DFT-PBEsol gives CaO$_5$Te$_2$ [C2/c] a conduction-band effective mass of 0.91 m₀. vdW-DF-cx gives Ag$_2$GeO$_4$Pb [I222] a conduction-band effective mass of 0.71 m₀. DFT-PBEsol gives GeSe$_2$ (germanium(IV) selenide) [P4$_1$2$_1$2] (applied [100]–[001] shear of +1.5%) a conduction-band effective mass of 0.56 m₀. LAK gives BiNbO4 [Cmc21] (remark: doubtful: the result may have an error that comes from the set-up or the analysis) a conduction-band effective mass of 0.97 m₀.